Computed values

[r2SCAN] beta-Si₃N₄, Sn interstitial migration, path: the lowest for long-range travel along one line, charge 0 (remark: not checked against measurements): migration energy barrier = 0.07 eV, volume of migration, defined as +∂E_m/∂p = -0.4 Å3, dE_m/dε for in-plane biaxial strain, (001) plane (ε > 0 in tension) = -9 meV/%, change in migration barrier per unit tensile strain, uniaxial stress along [100] = -3 meV/%
[r2SCAN+rVV10] clean Ru(0001) surface, reaction HfCl4 → HfCl3* + Cl* at a full inhibitor layer of methanesulfonic acid (bound by MeSO3H → CH3SO3* + ½ H2; 5.7 per nm²), 1.57 nm² supercell (remark: not checked against measurements; includes a rearrangement of the surface; the inhibitors move aside, over an unknown barrier; the top may be a constrained point on the way into the layer): transition-state level, with the zero of energy at the separated reactants = -0.01 eV, TS energy on the inhibited surface relative to that on the uninhibited surface, each at its best site = 2.81 eV
[HSE06 ΔSCF on r2SCAN geometries] amorphous In-Zn mixed oxide with a molar In-to-Zn ratio of 5:1, In atom (with a share of the trapped electrons; neighbours O at 2.10, 2.19, 2.32, 2.34 and 2.47 Å; nearest metal In at 2.84 Å; 2.22 Å from the defect) at an O vacancy (charge 0; the missing O was bonded to 4 In; nearest metals In at 2.1 Å, In at 2.2 Å, In at 2.6 Å, In at 2.7 Å and Zn at 3.3 Å) (remark: not checked against measurements; a learned potential made the glass; the structure isn't a minimum in HSE06): core-electron binding energy shift ΔCEBE of In 3d from the In mean in the defect-free film = -0.25 eV
[RPBE] Σ27 (552)[1-10] symmetric tilt grain boundary in bcc Mo (remark: the same calculation in r2SCAN missed its lab check): γ_GB = 1.987 J/m2
[PBEsol (partly with r2SCAN force constants) + T-matrix and Boltzmann transport] 4H-SiC (space group P63mc), Nb on Si's site, 4H polytype, quasi-cubic (k) Si site, charge +1, no free-carrier scattering, 1e20 defects/cm³ (remark: the same calculation in r2SCAN missed its lab check on dopants that give free carriers; the defect's scattering is probably a little low; from a small supercell, whose images affect the defect strongly): average inverse relaxation time for phonon-defect scattering at 2 THz (force-constant change ΔK only) = 0.33 ns⁻¹, average inverse relaxation time for phonon-defect scattering at 3 THz (force-constant change ΔK only) = 1.8 ns⁻¹, average inverse relaxation time for phonon-defect scattering at 4 THz (force-constant change ΔK only) = 6.4 ns⁻¹, average inverse relaxation time for phonon-defect scattering at 6 THz (force-constant change ΔK only) = 61 ns⁻¹, average inverse relaxation time for phonon-defect scattering at 8 THz (force-constant change ΔK only) = 90 ns⁻¹, average inverse relaxation time for phonon-defect scattering at 12 THz (force-constant change ΔK only) = 36 ns⁻¹
[r2SCAN + Boltzmann transport] CaPd5 (space group P6/mmm) (remark: this method missed its lab check): electrical resistivity due to phonon scattering at 673 K, current along a = 49.9 micro-ohm cm, c-axis phonon-limited resistivity at 673 K = 38.2 micro-ohm cm, average electrical resistivity over crystal directions at 673 K, phonon scattering only = 45.3 micro-ohm cm
[rev-vdW-DF2] pyridine(ads) on the bare (110) facet of Ta, molecularly adsorbed at 0.81 per nm²: shortest N-Ta bond length between adsorbate and surface = 2.05 angstrom
[r2SCAN+rVV10] Ga₀.₇₅Sc₀.₂₅N (wurtzite), Gd content 16.7% of cation sites, zero stress, one Ga₂₈Sc₁₂Gd₈N₄₈ SQS supercell, coherent switching path through the planar layered-hexagonal structure (remark: 4f levels left out): transition-state cell volume normalized per cation site = 25.36 Å3, c/a ratio at the transition state = 1.325, calculated band gap (at the transition state) = 1.6 eV
[r2SCAN+rVV10] periodic stack of TiO₂ and SiO₂ (110) layers sharing one rutile lattice, 1 and 1 cation planes in turn, stress-free, space group Pmm2, the ideal rutile cell's axes a ≤ b (remark: not checked against measurements; undoped rutile TiO2 comes out much too soft): average Ti polar off-centering along a = 0.000 angstrom, average Ti polar off-centering along b = 0.000 angstrom, average c-axis polar displacement of titanium atoms = 0.047 angstrom
[r2SCAN] amorphous InGaZnO4 of low density (5.24 g/cm³), O atom (bonded to 2 Ga and 1 Zn; 2.91 Å from the defect) at an O vacancy holding two H (charge 0; as two H on metals; the missing O was bonded to 2 Ga and 2 Zn; nearest metals Ga at 1.8 Å, Zn at 2.1 Å, Ga at 2.7 Å, Zn at 2.7 Å and Zn at 3.6 Å) (remark: not checked against measurements; a learned potential made the glass; includes a lasting rearrangement of the glass; with the core hole its sign may differ): initial-state ΔBE(O 1s) vs. the O mean in the defect-free film = -0.04 eV, initial-state chemical shift of the O 1s XPS binding energy from the same atom's defect-free value = -0.43 eV
[r2SCAN + a Boltzmann size-effect model] D022 VNi3 (space group I4/mmm), (100) top surface, current along [010], single crystal with fully diffuse surfaces (remark: not checked against measurements; its bulk resistivity comes from a calculation that missed its lab check): square-wire resistivity at 295 K and 5 nm linewidth = 33.6 micro-ohm cm, square-wire resistivity at 295 K and 10 nm linewidth = 24.2 micro-ohm cm, square-wire resistivity at 295 K and 20 nm linewidth = 19.0 micro-ohm cm
[r2SCAN+rVV10] Pca2₁ HfO₂ with La on 6.25% and Ta on 6.25% of the cation sites, stress-free boundary conditions, one quasirandom Hf₂₈La₂Ta₂O₆₄ simulation cell, whole-cell polarization switching that swaps polar and spacer layers (remark: this method missed its lab check; another path to the same state is lower; real films switch at far lower fields): forward intrinsic coercive field (maximum-slope estimate from the switching path) = 12.5 MV/cm, backward intrinsic coercive field (maximum-slope estimate from the switching path) = 13.6 MV/cm
[HSE06 on r2SCAN geometries (VASP)] Si (space group Fd3̄m), O_Si at the (111) intrinsic stacking fault, q = 0 (remark: not checked against measurements): E_seg at the site nearest the fault plane, negative for binding = -0.033 eV
[RPBE] single Ru adatom on clean TaC(100) (remark: the same calculation in r2SCAN+rVV10 missed its lab check on barriers): minimum activation energy for surface diffusion by hopping = 0.248 eV
[rev-vdW-DF2] ring fragment cyclo[CH₂CH₂CH₂CH₂CH₂] bound to the Si-terminated (111) surface of C54-type TiSi₂: adsorption-induced change in zero-point energy = 0 eV, net QTAIM charge on the adsorbate = -0.07 e, adsorption-induced work function change at a coverage of one adsorbate per 1.36 nm² = -0.11 eV, wavenumber of the stiffest harmonic adsorbate mode = 2992 cm^-1
[r2SCAN-D4//ωB97X-D3(BJ)] gas-phase ligand exchange Rh(C2H4)2Cp + Al(CH3)3 → Rh(C2H4)2(CH3) + Al(CH3)2Cp (remark: not checked against measurements): 298 K enthalpy of the transition structure for elementary step 1 of 2 on the singlet PES relative to infinitely separated reactants = 64.7 kJ mol⁻¹
[PBEsol ΔSCF on r2SCAN+rVV10 geometries] amorphous HfO₂ surface with OH at an areal density of 6.7 nm⁻², Sn atom (in C8H25N4Sn; bonded to 4 N, and to 2 O of the surface) of reacted Sn(NMe2)4 (turned into C8H25N4Sn (with H from the slab, on Hf and O)), adsorbate coverage of 0.84 per nm² (remark: not checked against measurements; one small patch, and a learned potential made the glass; other products may be lower): core-level Sn 3d5/2 binding-energy shift (relative to Sn bonded to 4 N in gaseous Sn(NMe2)4) = -0.47 eV
[r2SCAN] Σ5 (310)[001] symmetric tilt grain boundary in rock-salt ZrN: r_max of interstitial sites (site centre to nearest nucleus) = 2.25 angstrom
[rev-vdW-DF2//r2SCAN+rVV10] H-terminated Si(001)-(2×1) with a subsurface P neighbour (one atom, just below the reaction site), reaction Si2H6(g) + H* → SiH3* + SiH4(g) (exchange with a surface group; the molecule's Si atom gives one of its own H atoms to the leaving group, and takes the surface's) at a surface Si atom, 2.36 nm² surface cell (remark: not checked against measurements): E_ads before reaction (negative = bound) = -0.34 eV, E(separated products) − E(separated reactants) = -0.31 eV, energy of reaction from isolated reactants to adsorbed products, before any product desorbs = -0.47 eV, E_des of the gaseous product = 0.16 eV
[ωB97M-V/C-PCM//B3LYP-D4] HF-induced Ge–H bond breaking in the SiGe model cluster Ge(SiH₃)₂F–H in water, 3 added explicit waters, c(etchant) = 1 mol/L, direct no-adduct path instead of the lowest path located (remark: this method missed its lab check; ωB97M-V's barriers for Ge and SiGe are far above those from measured etch rates): Gibbs energy of activation at 25 °C taken as the largest increase from the reactants or any preceding minimum = 136.1 kJ mol⁻¹
[PBE0-D3(BJ)//ωB97X-D3(BJ)] gaseous Mo(PF3)4, name: tetrakis(trifluorophosphine)molybdenum (remark: not checked against measurements): vertical ionization energy = 8.89 eV, ionization energy (adiabatic) = 8.19 eV, vertical electron affinity EA_v = 1.90 eV, adiabatic electron affinity E_ea = 2.32 eV, first VDE of the corresponding monoanion = 2.80 eV
[r2SCAN ΔSCF on r2SCAN+rVV10 geometries] α-cristobalite SiO2(101) with 4.9 single silanols per nm², N atom (in C9H22N3, which has no bond to the surface; bonded to H and 2 C) of reacted N,N'-diisopropyl-N'',N''-dimethylguanidine (turned into C9H22N3 (with H from the slab, with no bond to the surface)), coverage 0.61 per nm² (remark: its lab check passed, but had no case like this; other products may be lower): N 1s XPS binding energy referred to the vacuum level of the surface before adsorption and calibrated to a single measured peak = 405.91 eV
[ωB97M-V//ωB97X-D3(BJ)] InBr₂ + I channel of gas-phase InBr₂I dissociation (remark: not checked against measurements): bond strength (BDE, 0 K) = 2.53 eV
[r2SCAN] 4H-SiC (P63mc) with P on 2.08% of the Si sites (1.0×10²¹ cm⁻³), periodic array of neutral dopants, site beside 4 C (quasi-cubic), at the undoped r2SCAN lattice, site symmetry 3m, no spin-orbit coupling (remark: not checked against measurements; another form is close in energy, and other methods may prefer it): penetration of the Fermi level into the rigid conduction band of the undoped host filled with as many electrons = 0.331 eV, density of states at the Fermi energy for a rigid-band model of the pristine host with equal electron density = 6.6e+21 per eV per cm³